DFT results

compound, space group, system, method, result
SrSb2, P21/m, -, OFR2, density of states within about 0.2 eV of the Fermi level 0.208 states/eV per atom
(100) Pd2CoFe surface, I4/mmm, film thickness 3.7 Å, LDA, density of states within about 0.2 eV of the Fermi level 1.045 states/eV per atom; spin polarisation near the Fermi level -72.61 %; largest spin moment on one atom 3.124 μB